At the ωB97X-D3(BJ) level, gaseous AlMe(acac)⁺ (singlet, cation of: (acetylacetonato)(methyl)aluminium) shows a q_Hirshfeld(Al) of 0.81 e, a Hirshfeld partial charge on the methyl (Me) ligand of -0.03 e and a q_Hirshfeld(acac) of 0.23 e.

According to ωB97X-D3(BJ), gaseous AlMe2(tBu) (name: (tert-butyl)dimethylaluminium) has a q_Hirshfeld(Al) of 0.57 e, a sum of Hirshfeld atomic charges within each CH3 ligand of -0.19 e and a t-butyl Hirshfeld charge of -0.18 e.

According to ωB97X-D3(BJ), gaseous AlMe(SH)⁺ (singlet, cation of: methyl(sulfanyl)aluminium) has a q_Hirshfeld(Al) of 0.88 e, a Hirshfeld partial charge on the methyl (Me) ligand of 0.04 e and a q_Hirshfeld(SH) of 0.08 e.

At the ωB97X-D3(BJ) level, gaseous AlMe(iBu)⁻ (singlet, anion of: isobutyl(methyl)aluminium) shows a q_Hirshfeld(Al) of -0.17 e, a Hirshfeld partial charge on the methyl (Me) ligand of -0.39 e and a Hirshfeld charge on the isobutyl ligand of -0.44 e.